{"formula": "I adsorbed on clean Ir(100), coverage 6.8 nm⁻²", "case": "reaction 1/2 I2(g) → I(surface), 1.18 nm² slab cell", "xc": "RPBE//r2SCAN+rVV10", "remark": "r2SCAN+rVV10 missed its lab check", "mean reaction energy (from zero up to this coverage) [eV]": -1.19, "mean reaction energy (from 3.4 per nm² up to this coverage) [eV]": -0.71}
{"formula": "adsorbed SiH₂Br₂ on Sc–Si-terminated ScSi(010) (lattice constants ordered c < a < b)", "xc": "detailed balance with unit sticking on RPBE//rev-vdW-DF2", "remark": "the same calculation in rev-vdW-DF2 missed its lab check on binding energies; an adsorbate has partly split; some starts fell apart, so it may be short-lived", "log10 of the desorption rate constant in s⁻¹ (200 °C)": -6.7, "log10 of the desorption rate constant in s⁻¹ (300 °C)": -2.8, "log10 of the desorption rate constant in s⁻¹ (400 °C)": -0.1}